First-principles data

Q: What does r2SCAN with HSE06 band edges give for the interface between Hf2Ga and Si(100) (remark: this method failed its lab check)?
A: The Schottky barrier height for electrons is 0.24 eV and the Schottky barrier height for holes is 0.88 eV.

Q: What does r2SCAN+rVV10 give for Pt(111) on WO3(010) (monoclinic tungsten trioxide structure) (remark: this method failed a lab check: a work of adhesion's change between two substrates)?
A: The interface separation energy is 0.61 J/m2, the effective work of adhesion min(W_sep, 2γ_metal) is 0.61 J/m2 and the wetting angle is 135 °.

Task: estimate the r²SCAN result for In in place of Si at the interface of C49-TiSi2(131) on Si(111) (1.3×10¹⁴ per cm²) (remark: a nearly equal site gives another shift; an idealized interface; this method failed its lab check).
Answer: energy cost of moving the impurity from the main interface site to a substitutional Si site in the bulk of C49-TiSi2 1.01 eV

Q: What does r2SCAN+rVV10 with HSE06 band edges give for Cmcm Nb2B3(010) on Pnma SrZnO2(101) (remark: this method failed a lab check: a barrier's change between two metals on one substrate)?
A: The Schottky barrier height for electrons is 0.27 eV and the Schottky barrier height for holes is 3.59 eV.

Task: estimate the r2SCAN+rVV10 result for Fm-3m LaS(100) on P63mc CdSe(10-10).
Answer: shortest interfacial contact distance 2.99 Å and interface dipole (ID) -2.52 eV

Q: What does r2SCAN+rVV10 give for P63mc CdS(10-10) on I41/a BaWO4(101)?
A: The work of separation per unit area is 0.55 J/m2, the shortest interfacial contact distance is 2.26 Å and the interface dipole (ID) is 1.72 eV.

Q: What does HSE06 with r2SCAN's spin-orbit shift give for 1L-MoSTe/1L-MoS2?
A: The calculated Eg(MoS2) is 2.074 eV and the calculated Eg(MoSTe) is 1.490 eV.

Task: estimate the r²SCAN result for amorphous Al0.6Si0.4O1.7 on InGaP2 (remark: a learned potential made the glass; this method failed its lab check).
Answer: gate insulator density ρ_ins 2.423 g/cm³ and ion-clamped dielectric constant of the insulator 2.313

Q: What does r2SCAN+rVV10 with HSE06 band edges give for CdSiAs2(110)/AlAs(110) (remark: not checked against measurements)?
A: The barrier height for holes going from CdSiAs2 to AlAs is 0.39 eV and the barrier height for electrons going from AlAs to CdSiAs2 is -0.14 eV.

Q: What does r²SCAN give for Zr3Pd on amorphous HfO2 (remark: a learned potential made the glass)?
A: The Φm,vac (separated metal slab) is 3.388 eV and the work per unit area to separate the interface without relaxation is 3.404 J/m2.

Q: What does r2SCAN+rVV10 give for a film of HfTe3(001) on Ni(110)?
A: The work of separation per unit area is 1.62 J/m2, the shortest interfacial contact distance is 2.47 Å and the contact potential is 0.80 eV.

Q: What does r2SCAN+rVV10 give for K(110) on N-ended TaN(0001) (tungsten carbide structure)?
A: The interface separation energy is 1.89 J/m2, the effective work of adhesion min(W_sep, 2γ_metal) is 0.26 J/m2, the wetting angle is 0 ° and the interfacial spacing d is 2.04 Å.

Task: estimate the r2SCAN with HSE06 band edges result for Ta on O-terminated diamond(111) (remark: this method failed its lab check).
Answer: Schottky barrier height for electrons 3.21 eV and Schottky barrier height for holes 2.09 eV

Q: What does r2SCAN with HSE06 band edges give for Ir on GaN(10-10) (remark: this method failed its lab check)?
A: The Schottky barrier height for electrons is 1.51 eV and the Schottky barrier height for holes is 1.64 eV.
Experimentally, Ir on GaN has a Schottky barrier for electrons of 0.69 eV.

Task: estimate the r2SCAN+rVV10 with HSE06 band edges result for MgSe(100)/BiOF(001).
Answer: barrier height for holes going from MgSe to BiOF 2.96 eV

Q: What does r2SCAN+rVV10 with HSE06 band edges give for P63mc InN(0001)A on P3121 BiPO4(0001)?
A: The barrier height for holes going from InN to BiPO4 is 1.23 eV.

Task: estimate the r2SCAN+rVV10 result for a film of cubic La2O3(110) on InP(110).
Answer: work of separation per unit area 1.30 J/m2, shortest interfacial contact distance 2.12 Å and interface dipole (ID) -2.67 eV

Task: estimate the r2SCAN+rVV10 result for a film of Ca4Sb2O(001) on SnF4(001).
Answer: work of separation per unit area 0.77 J/m2, shortest interfacial contact distance 2.19 Å and interface dipole (ID) -2.90 eV

Q: What does a dielectric-dependent hybrid+SOC give for the La0.5Y0.5ScO3/BaSn0.25Ti0.75O3 interface grown on BaSn0.25Ti0.75O3(001)?
A: The barrier height for holes going from La0.5Y0.5ScO3 to BaSn0.25Ti0.75O3 is -0.130 eV, the calculated Eg(La0.5Y0.5ScO3) is 6.244 eV and the calculated Eg(BaSn0.25Ti0.75O3) is 3.471 eV.

Task: estimate the r2SCAN+rVV10 result for a film of NaHoS2(0001) on TlInS2(0001).
Answer: work of separation per unit area 0.93 J/m2, shortest interfacial contact distance 3.01 Å and interface dipole (ID) -2.05 eV

Q: What does r2SCAN+rVV10 give for Mo(110) on Y2Si2O7(111) (thortveitite structure) (remark: this method failed a lab check: a work of adhesion's change between two substrates)?
A: The interface separation energy is 1.47 J/m2, the effective work of adhesion min(W_sep, 2γ_metal) is 1.47 J/m2 and the wetting angle is 124 °.

Q: What does dielectric-dependent PBE0 give for amorphous Tm0.7La0.3O1.5 on GaN (remark: a learned potential made the glass; 4f levels left out)?
A: The calculated band-gap energy of the gate insulator is 5.451 eV.

Q: What does r2SCAN+rVV10 give for a film of TbAs(100) on Dy2O3(110) (remark: this method failed a lab check: work of separation)?
A: The work of separation per unit area is 1.11 J/m2.

Q: What does r2SCAN with HSE06 band edges give for the interface between TiPdGe and AlGaN2(000-1) (remark: this method failed its lab check)?
A: The Schottky barrier height for electrons is 1.59 eV and the Schottky barrier height for holes is 2.59 eV.